With r2SCAN, we obtain for tetragonal Ti2Si (space group I4/mcm) a shear modulus G of 109 GPa and a Young's modulus of 263 GPa.
With r2SCAN, we obtain for tetragonal W4Mo5 (space group I4/mmm) a shear modulus G of 143 GPa and a Young's modulus of 368 GPa.
Calculations on CaFeGe2O6 (space group C2/c) with r²SCAN+U yield a shear modulus G of 42 GPa and a Young's modulus of 111 GPa.
Calculations on orthorhombic Ba4Y2Fe2O11 (space group Pmc2_1) with r²SCAN+U yield a shear modulus G of 54 GPa and a Young's modulus of 138 GPa.
Calculations on tetragonal Sc2Mg2Hf (space group I4/mmm) with r2SCAN yield a shear modulus G of 38 GPa and a Young's modulus of 93 GPa.
With r²SCAN+U, we obtain for CoTa2O6 (space group P42/mnm) a shear modulus G of 91 GPa and a Young's modulus of 238 GPa.
With r2SCAN, we obtain for cubic FeIr3 (space group Pm-3m) a shear modulus G of 162 GPa and a Young's modulus of 414 GPa.
With r²SCAN+rVV10, we obtain for trigonal FeCo3Al2 (space group P-3m1) a shear modulus G of 120 GPa and a Young's modulus of 300 GPa.
Calculations on tetragonal ordered CuIn0.5Ga0.5Te2 (space group I-42m) with r2SCAN yield a shear modulus G of 25 GPa and a Young's modulus of 64 GPa.
With r²SCAN+rVV10, we obtain for orthorhombic YNiGe2 (space group Cmcm) a shear modulus G of 48 GPa and a Young's modulus of 125 GPa.
Calculations on RbSrNb2O6 (space group P4/mmm) with r2SCAN yield a shear modulus G of 111 GPa and a Young's modulus of 280 GPa.
With r2SCAN, we obtain for monoclinic Cd4GeS6 (space group Cc) a shear modulus G of 19 GPa and a Young's modulus of 49 GPa.
With r2SCAN, we obtain for orthorhombic La2Ir5B4 (space group Fmmm) a shear modulus G of 120 GPa and a Young's modulus of 304 GPa.
Calculations on cubic ordered ZnSe0.75S0.25 (space group P-43m) with r²SCAN+rVV10 yield a shear modulus G of 31 GPa and a Young's modulus of 81 GPa.
Calculations on orthorhombic ZrTiCo (space group Imma) with PBEsol yield a shear modulus G of 65 GPa and a Young's modulus of 170 GPa.
With r2SCAN, we obtain for thortveitite-type Mg2As2O7 (space group C2/m) a shear modulus G of 56 GPa and a Young's modulus of 146 GPa.